First-principles data

Task: estimate the DFT-r2SCAN result for PbBi2TiO6 [No. 146].
Answer: lowest zone-center optical phonon frequency (negative if imaginary) 78.41 cm^-1, average high-frequency dielectric constant 6.686, polarization-averaged long-wavelength refractive index 2.586 and optical anisotropy Δn (n_e − n_o) -0.203